Crystal	Symmetry	Method	Calculated bandgap [eV]
alpha-NaAlO2	R-3m	DFT (r2SCAN)	5.90
Ba2SrTe3	#164	r2SCAN+rVV10	1.92
Ba2GaLaS5	#2	r2SCAN+rVV10	2.59
CaCu2Al2	I4/mmm	DFT (r2SCAN)	0.00